| Formula | Symmetry | Functional | Remark | Result |
|---|---|---|---|---|
| TmCrO3 | Pnma | r²SCAN | - | volumetric mass density 8.41 g cm⁻³; formation energy with respect to competing phases -41 meV/atom |
| LiCo3Rh4 | P4/mmm | r²SCAN | - | formation energy per atom -0.1 eV atom⁻¹ |
| RbY2SbS5 | P21/m | r²SCAN+rVV10 | - | volume per atom 28 Å³ per atom |
| PbGeTeS | Pmn21 | GGA-PBE | - | formation energy per atom -0.3 eV atom⁻¹ |
| La2YPt2 | P4/mbm | GGA-PBE | - | formation energy per atom -1.0 eV atom⁻¹ |
| V3Re2Ru2Al | R-3m | r²SCAN | - | total magnetic moment per atom 0.0 Bohr magnetons per atom |
| CsAuICl2 | I4/mmm | r²SCAN | - | formation energy per atom -1.1 eV atom⁻¹ |
| Nb2W2Fe3 | P6/mmm | r²SCAN | - | volume per atom 15 Å³ per atom |
| MnFeF5 | C2 | r²SCAN+U | - | formation energy per atom -2.8 eV atom⁻¹ |
| GdRu4Sn3 | Im-3m | r²SCAN | the magnetic order is undecided | total magnetic moment per atom 0.9 Bohr magnetons per atom |
| Mn2TiMoO6 | R3 | r²SCAN+U | - | volumetric mass density 5.24 g cm⁻³ |
| La5NiPb2 | I4/mcm | r²SCAN | - | calculated band gap 0.0 eV |